Simulation summary

MnFe$_{2}$Al (No. 139), Au substitutional on Fe, on 1 of 16 sublattice sites
functional: PBEsol
length of lattice vector a: 3.987 Å
c-axis length: 5.666 Å
⟨d$_{NN}$⟩ (dopant site, 8-fold coordination): 2.540 Å
ΔV$_{atom}$/V$_{atom}$: 2.817 %

Nb10Ge7 (P-31m)
functional: r²SCAN
length of lattice vector a: 7.807 Å
c-axis length: 5.390 Å
ρ: 8.390 g/cc
mean nearest-neighbour distance: 2.624 Å
minimum interatomic distance: 2.520 Å

Ti$_{3}$Pt$_{4}$Bi$_{4}$ (No. 121)
functional: HSE06
length of lattice vector a: 6.330 Å
c-axis length: 12.35 Å
ρ: 11.81 g/cc
mean nearest-neighbour distance: 2.663 Å
average distance d$_{avg}$ from Pt to the 7 nearest atoms: 2.702 Å

Zr$_{2}$CuZn$_{6}$, (0001) film, thickness: approx. 11 Å, indexing: ordered cell
functional: PBEsol
length of lattice vector a: 5.385 Å
mean nearest-neighbour distance: 2.532 Å
thickness t measured between outermost atomic centres: 9.183 Å

Zr6PdTe2 (P-62m)
functional: r²SCAN
length of lattice vector a: 7.774 Å
c-axis length: 3.765 Å
ρ: 7.661 g/cc
mean nearest-neighbour distance: 2.863 Å
minimum interatomic distance: 2.695 Å

CdI$_{2}$, Zn substitutional on Cd in a sheet, on 1 of 16 sublattice sites
functional: r²SCAN
length of lattice vector a: 4.288 Å
thickness t measured between outermost atomic centres: 3.446 Å
⟨d$_{NN}$⟩ (dopant site, 6-fold coordination): 2.889 Å
per-atom area change ΔA/A$_{0}$: -0.592 %

LaNiP (No. 194), Zn substitutional on Ni, on 1 of 12 sublattice sites
functional: r²SCAN
length of lattice vector a: 4.012 Å
c-axis length: 16.65 Å
⟨d$_{NN}$⟩ (dopant site, 3-fold coordination): 2.385 Å
ΔV$_{atom}$/V$_{atom}$: 0.932 %

Hg$_{5}$ZnS$_{6}$ (No. 156)
functional: r²SCAN
length of lattice vector a: 4.116 Å
c-axis length: 20.37 Å

Li$_{2}$Nb$_{2}$Se$_{3}$S (No. 156)
functional: r²SCAN
length of lattice vector a: 3.482 Å
c-axis length: 13.42 Å

YTi$_{2}$Rh$_{3}$ (No. 123)
functional: r²SCAN
length of lattice vector a: 3.091 Å
c-axis length: 10.37 Å
ρ: 8.272 g/cc
mean nearest-neighbour distance: 2.692 Å
average distance d$_{avg}$ from Ti to the 8 nearest atoms: 2.652 Å

Y$_{2}$VPO$_{8}$ (No. 119), Ge substitutional on P, on 1 of 4 sublattice sites
functional: r²SCAN
length of lattice vector a: 7.052 Å
c-axis length: 6.204 Å
⟨d$_{NN}$⟩ (dopant site, 4-fold coordination): 1.749 Å
ΔV$_{atom}$/V$_{atom}$: 1.458 %

Hf$_{2}$Ge (No. 140), Zr substitutional on Hf, on 1 of 16 sublattice sites
functional: r²SCAN
length of lattice vector a: 6.611 Å
c-axis length: 5.284 Å
⟨d$_{NN}$⟩ (dopant site, 15-fold coordination): 3.210 Å
ΔV$_{atom}$/V$_{atom}$: 0.277 %

InSb$_{5}$Te$_{9}$ (No. 8)
functional: HSE06+D3
length of lattice vector a: 20.63 Å
lattice parameter b: 4.255 Å
c-axis length: 14.10 Å
ρ: 6.472 g/cc
mean nearest-neighbour distance: 2.978 Å
conventional-cell β: 129.1 degrees

ZrSe$_{2}$ (No. 129), Sb substitutional on Se (8-fold site), on 1 of 16 sublattice sites
functional: r²SCAN
length of lattice vector a: 4.269 Å
c-axis length: 7.226 Å
⟨d$_{NN}$⟩ (dopant site, 8-fold coordination): 2.947 Å
ΔV$_{atom}$/V$_{atom}$: 0.570 %

ordered GaP$_{0.5}$As$_{0.5}$ (No. 115)
functional: r²SCAN
length of lattice vector a: 3.930 Å
c-axis length: 11.12 Å

Fe2Ni5 (C2/m)
functional: PBEsol
length of lattice vector a: 10.77 Å
lattice parameter b: 2.458 Å
c-axis length: 6.051 Å
ρ: 9.063 g/cc
mean nearest-neighbour distance: 2.446 Å
conventional-cell β: 112.1 degrees

L21 TiRu$_{2}$Si
functional: r²SCAN
length of lattice vector a: 5.966 Å
ρ: 8.698 g/cc
mean nearest-neighbour distance: 2.583 Å
average distance d$_{avg}$ from Ru to the 8 nearest atoms: 2.583 Å
experiment: a = 5.96 Å (L2_1, powder, XRD Rietveld refinement)

MnCN2 (R-3m), S substituting for N, 1 in 16
functional: r²SCAN
length of lattice vector a: 3.344 Å
c-axis length: 14.49 Å
mean dopant–nearest-neighbour distance: 1.587 Å
ΔV$_{atom}$/V$_{atom}$: 2.650 %

Mn$_{2}$Fe$_{5}$Co (No. 156), Zn substitutional on Mn (next to 6 Fe and 6 Mn), dopant: Zn, 12.5%
functional: r²SCAN
length of lattice vector a: 2.596 Å
c-axis length: 17.23 Å
ΔV$_{atom}$/V$_{atom}$: 25.87 %

CdHgZnS$_{3}$ (No. 1)
functional: rev-vdW-DF2
length of lattice vector a: 4.105 Å
lattice parameter b: 6.594 Å
c-axis length: 10.01 Å

Ti$_{2}$CoAl$_{3}$ (No. 194)
functional: PBEsol
length of lattice vector a: 5.067 Å
c-axis length: 7.815 Å

beta-Ge$_{3}$N$_{4}$, Mg substitutional on Ge, on 1 of 12 sublattice sites
functional: r²SCAN
length of lattice vector a: 8.093 Å
c-axis length: 3.096 Å
⟨d$_{NN}$⟩ (dopant site, 4-fold coordination): 1.968 Å
ΔV$_{atom}$/V$_{atom}$: 2.497 %

Ag4HgGe2S7 (Cc), Mn substituting for Ag (site 2 of 4), 1 in 8
functional: r²SCAN
length of lattice vector a: 18.05 Å
lattice parameter b: 6.794 Å
c-axis length: 10.41 Å
⟨d$_{NN}$⟩ (dopant site, 4-fold coordination): 2.402 Å
ΔV$_{atom}$/V$_{atom}$: 0.409 %

Ir$_{4}$PtAl$_{5}$ (No. 123)
functional: r²SCAN
length of lattice vector a: 2.935 Å
c-axis length: 15.84 Å

Ba$_{2}$ZnAl (No. 160), Ga substitutional on Al, on 1 of 7 sublattice sites
functional: r²SCAN
length of lattice vector a: 4.547 Å
c-axis length: 27.48 Å
⟨d$_{NN}$⟩ (dopant site, 3-fold coordination): 2.620 Å
ΔV$_{atom}$/V$_{atom}$: -0.392 %

ScCoTiSi$_{2}$ (No. 12), Fe substitutional on Co, on 1 of 6 sublattice sites
functional: r²SCAN
length of lattice vector a: 9.528 Å
lattice parameter b: 3.882 Å
c-axis length: 9.190 Å
⟨d$_{NN}$⟩ (dopant site, 4-fold coordination): 2.260 Å
ΔV$_{atom}$/V$_{atom}$: 0.121 %

AlB$_{2}$ (No. 191), Mo substitutional on Al, on 1 of 24 sublattice sites
functional: r²SCAN
length of lattice vector a: 2.992 Å
c-axis length: 3.268 Å
⟨d$_{NN}$⟩ (dopant site, 12-fold coordination): 2.412 Å
ΔV$_{atom}$/V$_{atom}$: -0.086 %

HfAg, (001) film, roughly 13 angstroms thick
functional: PBEsol
length of lattice vector a: 3.397 Å
mean nearest-neighbour distance: 2.838 Å
thickness t measured between outermost atomic centres: 10.98 Å

Fe$_{3}$Pt$_{2}$Ni$_{3}$ (No. 99)
functional: PBEsol
length of lattice vector a: 3.621 Å
c-axis length: 7.355 Å

Sr$_{2}$SnO$_{4}$ (No. 64), Rh substitutional on Sn, on 1 of 4 sublattice sites
functional: HSE06
length of lattice vector a: 5.674 Å
lattice parameter b: 12.43 Å
c-axis length: 5.765 Å
⟨d$_{NN}$⟩ (dopant site, 6-fold coordination): 1.991 Å
ΔV$_{atom}$/V$_{atom}$: -1.906 %

ordered W$_{0.25}$Mo$_{0.75}$ (No. 10)
functional: r²SCAN
length of lattice vector a: 2.734 Å
lattice parameter b: 4.459 Å
c-axis length: 5.233 Å

TaMo$_{3}$Ge$_{4}$Si$_{4}$ (No. 6), Al substitutional on Si (next to 3 Ge, 3 Mo, 2 Si and 2 Ta), on 1 of 8 sublattice sites
functional: r²SCAN
length of lattice vector a: 6.273 Å
lattice parameter b: 3.387 Å
c-axis length: 8.628 Å
⟨d$_{NN}$⟩ (dopant site, 10-fold coordination): 2.749 Å
ΔV$_{atom}$/V$_{atom}$: 0.771 %